Calculated properties

rhombohedral NiCaF6 in R-3, no. 148, electron carriers by r2SCAN+U + spin-orbit coupling (remark: The electrons are so heavy that they may hop rather than move in bands, which the calculation assumes) -> highest power factor over relaxation time (300 K) 15 ×10¹⁰ W/(m K² s), highest power factor over relaxation time (600 K) 12 ×10¹⁰ W/(m K² s), highest power factor over relaxation time (900 K) 8.6 ×10¹⁰ W/(m K² s)
tetragonal Mg4BaGe3 in P4/mmm, no. 123, electron carriers by HSE06 + spin-orbit coupling -> Seebeck coefficient at 300 K (doping 1e+18 per cm³) 36 μV/K, Seebeck coefficient at 300 K (doping 1e+19 per cm³) 33 μV/K, Seebeck coefficient at 300 K (doping 1e+20 per cm³) -12 μV/K, Seebeck coefficient at 300 K (doping 1e+21 per cm³) -20 μV/K